## Cu2CoSc3(010) slab (Cmmm, No. 65), 6.7 Å thin film
GGA-PBEsol results
surface energy: 1.41 J/m2

## CuNi2Ti(110) slab (P4/mmm, No. 123), 10.7 Å thin film
DFT-LDA results
remark: doubtful: it includes the strain energy of another functional's geometry
surface energy: 2.03 J/m2

## Ni4HfP2(001) slab (P4_2/mnm, No. 136), 7.1 Å thin film
r2SCAN+rVV10 results
surface energy: 2.41 J/m2

## Ni2PtCo(110) slab (P4mm, No. 99), 7.4 Å thin film
SevenNet-l3i5 (machine-learned potential) results
surface energy: 2.05 J/m2

## AlRhRuSi(110) slab (F-43m, No. 216), 4.2 Å thin film
HSE12s results
remark: doubtful: it includes the strain energy of another functional's geometry
surface energy: 2.08 J/m2

## Al4Cu2Ti(11-20) slab (R3m, No. 160), 7.0 Å thin film
PET-OMAD-S (machine-learned potential) results
surface energy: 1.42 J/m2

## NiCrSrP2(100) slab (I-4m2, No. 119), 3.8 Å thin film
MACE-MPA-0 (machine-learned potential) results
surface energy: 1.12 J/m2

## Zr4HfC4N(110) slab (I4/mmm, No. 139), 9.3 Å thin film
r2SCAN+SOC results
remark: doubtful: it includes the strain energy of another functional's geometry
surface energy: 1.66 J/m2

## SnCuSbSe3(010) slab (P2_1/m, No. 11), 8.0 Å thin film
SCAN+rVV10 results
remark: doubtful: it includes the strain energy of another functional's geometry
surface energy: 0.30 J/m2

## AlIn4As3Sb2(010) slab (Cm, No. 8), 4.4 Å thin film
GGA-PBEsol results
surface energy: 0.44 J/m2

## NbPd (C2/m), (100) surface, 18.1 Å film
WC results
remark: doubtful: it includes the strain energy of another functional's geometry
surface energy: 2.01 J/m2

## HfTe4 (P4/mcc), (110) surface, 9.2 Å film
GGA-PBEsol results
surface energy: 0.19 J/m2

## BaTeO4(001) slab (P2_1/c, No. 14), 20.3 Å thin film
SevenNet-l3i5+D3(BJ) (machine-learned potential) results
surface energy: 0.58 J/m2

## InAuNi2Sb(11-20) slab (P3m1, No. 156), 6.3 Å thin film
HSE06 hybrid DFT results
remark: doubtful: it includes the strain energy of another functional's geometry
surface energy: 1.05 J/m2

## Zr3Y(0001) slab (P6_3/mmc, No. 194), 10.4 Å thin film
GGA-PBEsol results
surface energy: 1.50 J/m2

## Pd3Pt5(110) slab (P4/mmm, No. 123), 5.9 Å thin film
r2SCAN meta-GGA results
surface energy: 1.98 J/m2

## La2MgSiO6(100) slab (I4/m, No. 87), 5.4 Å thin film
PBEsol+D3(BJ) results
remark: doubtful: it includes the strain energy of another functional's geometry
surface energy: 1.85 J/m2

## MoAl2 (Cmcm), (001) surface, 9.2 Å film
PET-MAD-S 1.6 (machine-learned potential) results
surface energy: 2.34 J/m2

## RhVAs(100) slab (Pnma, No. 62), 6.0 Å thin film
PET-OMat-S (machine-learned potential) results
surface energy: 1.26 J/m2

## RhLaSiN(100) slab (P4/nmm, No. 129), 7.9 Å thin film
SevenNet-l3i5 (machine-learned potential) results
surface energy: 1.00 J/m2

## NaO(010) slab (Immm, No. 71), 19.4 Å thin film
HSE06 hybrid DFT results
surface energy: 0.51 J/m2

## V2Ca2O7(110) slab (C2/m, No. 12), 11.2 Å thin film
PBEsol+U results
remark: doubtful: it includes the strain energy of another functional's geometry
surface energy: 0.64 J/m2

## CoRhP(100) slab (P4/nmm, No. 129), 3.5 Å thin film
r2SCAN meta-GGA results
surface energy: 1.90 J/m2

## VTi3C2Sb2(11-20) slab (P3m1, No. 156), 6.4 Å thin film
PET-OMAD-S (machine-learned potential) results
surface energy: 2.00 J/m2

## Al3Pt4Sc(11-20) slab (R-3m, No. 166), 4.3 Å thin film
r2SCAN meta-GGA results
surface energy: 1.57 J/m2

## Pt2Ru5(010) slab (Immm, No. 71), 3.8 Å thin film
vdW-DF results
remark: doubtful: it includes the strain energy of another functional's geometry
surface energy: 2.54 J/m2

## Ga4Ti2Sc(101) slab (I4/mmm, No. 139), 8.3 Å thin film
BEEF-vdW results
remark: doubtful: it includes the strain energy of another functional's geometry
surface energy: 1.40 J/m2

## Zr2Pd3NiAl2 (P3m1), (11-20) surface, 10.5 Å film
HISS results
remark: doubtful: it includes the strain energy of another functional's geometry
surface energy: 1.96 J/m2

## Pt5Ti(100) slab (Cmmm, No. 65), 7.7 Å thin film
r2SCAN+SOC results
surface energy: 2.32 J/m2

## Ti2CoGa (P4/mmm), (110) surface, 3.9 Å film
HSE06 hybrid DFT results
remark: doubtful: it includes the strain energy of another functional's geometry
surface energy: 1.82 J/m2

## CaBaLi2P2(11-20) slab (P-3m1, No. 164), 6.6 Å thin film
DFT-LDA results
remark: doubtful: it includes the strain energy of another functional's geometry
surface energy: 0.99 J/m2

## LaCaSi2(001) slab (Cmcm, No. 63), 6.6 Å thin film
HSE06 hybrid DFT results
remark: doubtful: it includes the strain energy of another functional's geometry
surface energy: 0.93 J/m2